| formula | case | method | remark | distance from Mo to its nearest atom [Å] |
|---|---|---|---|---|
| interstitial Mo in amorphous MgSiO3 | q = 0, ensemble mean over amorphous models, lowest-energy site in each | r2SCAN meta-GGA | this method missed its lab check; a learned potential made the glass | 2.17 |